When TiNbHf2O8 (space group P-42m, tetragonal) is calculated with PBEsol, the density is 8.281 g/cm³, the mean distance to the nearest neighbour is 1.959 Å, the lattice constant a is 5.029 Å, the lattice constant c is 4.961 Å and the mean distance from the Nb site to its 8 nearest neighbours is 2.192 Å.